First-principles data

4H-SiC in P63mc, W on Si's site, 4H polytype, charge -1, spin 3/2, on the hexagonal site of Si, about C3v symmetry, nucleus: C with 3 Si at 1.85 to 1.86 Å and 1 W at 2.03 Å, 2.03 Å from the atom with the most spin, mean of 3 alike
functional: hybrid DFT (HSE06)
isotropic HFCC for ¹³C: -10.7 MHz
anisotropic ¹³C HFC A_aniso (A∥ = A_iso + 2A_aniso): 0.68 MHz
net unpaired spin inside the atomic Voronoi polyhedron: 0.072 electrons
spin-up minus spin-down s occupation in the atom's PAW sphere: -0.005 electrons
PAW-sphere p spin population of the atom: -0.016 electrons